First-principles data

| crystal | symmetry | theory | formation energy from the elements [eV/atom] |
|---|---|---|---|
| GdVO3 | Pnma | r2SCAN+U | -3.23 |
| Ti2AuH2 | No. 139 | r2SCAN | -0.48 |